Q: What does r²SCAN give for Ta2Y5O12 [#12]?
A: The bare plasma frequency ω_pl is 1.70 eV, the square root of the mean-square Fermi velocity is 4.87 ×10⁵ m/s, the bulk resistivity × electron mean free path is 82.5 ×10⁻¹⁶ Ω m², the lowest plasma frequency ω_p is 0.03 eV, the highest plasma frequency ω_p in any direction is 2.88 eV and the ρλ product along the best axis is 28.7 ×10⁻¹⁶ Ω m².

Q: What does r²SCAN give for Ga2Fe2Sc2C [#12]?
A: The C46 is -7.8 GPa.

Q: What does r²SCAN give for In4ScCa3 [#123]?
A: The width of the hyperbolic region is 0.00 eV and the mean ε2 over 800–2500 nm (interband only, no Drude term) is 30.

Task: estimate the r²SCAN+U result for Na3NiSiO4(CO3) [P21/m].
Answer: E_hull 40 meV/atom and D_calc 3.19 g cm⁻³

Q: What does r²SCAN+U give for NpKCs2Cl6 [#166]?
A: The fully spin-polarised energy range at the top of the valence band is 2.53 eV and the E_CBM(opposite spin) − E_CBM is 0.46 eV.

Q: What does r²SCAN give for CuPtZr4 [#65]?
A: The average QTAIM charge of Pt is -2.09 e and the average QTAIM charge of Cu is -1.00 e.

Q: What does r²SCAN+rVV10 give for IrLa4Se3 [#65]?
A: The wavelength at the reflectance minimum is 650 nm and the reflectance at the dip minimum is 21 %.

Q: What does r²SCAN give for Ni3FeZr2 [#166]?
A: The perceptual lightness L* is 81, the a* coordinate in CIELAB color space is 1, the CIELAB b* is 2 and the metric chroma C*_ab is 2.

Q: What does r²SCAN give for Li16Nb2ON8 [R-3]?
A: The shear modulus G is 67.2 GPa, the elastic modulus (E) is 160 GPa, the lateral contraction ratio ν is 0.19, the D_calc is 2.74 g cm⁻³, the hydrostatic bulk modulus is 86.5 GPa and the universal elastic anisotropy index is 0.58.

Task: estimate the r²SCAN+U result for PbNpP2O8 [#148].
Answer: principal EFG component V_zz at the Pb site 7.87 ×10²¹ V/m², electric field gradient asymmetry η at the lead nucleus 0.00, principal EFG component V_zz at the P site -2.81 ×10²¹ V/m² and electric field gradient asymmetry η at the phosphorus nucleus 0.00

Q: What does r²SCAN give for PtRh2W [#38]?
A: The PDOS(E_F) of tungsten 5d orbitals per eV per atom of W is 0.58, the PDOS(E_F) of rhodium 4d orbitals per eV per atom of Rh is 0.76 and the PDOS(E_F) of platinum 5d orbitals per eV per atom of Pt is 0.43.

Q: What does r²SCAN give for Ba2MgAu4In3 [P-4m2]?
A: The Im ε_inter at ħω = 3 eV is 6.0 and the Im ε_inter at ħω = 5 eV is 6.0.